DFT results

## YScInGaN4 [P2/m]
LDA results
remark: doubtful: the cell and its end members may not have kept one structure
formation energy referenced to the P2/m phases of YScIn2N4 and YScGa2N4: 56.70 meV per atom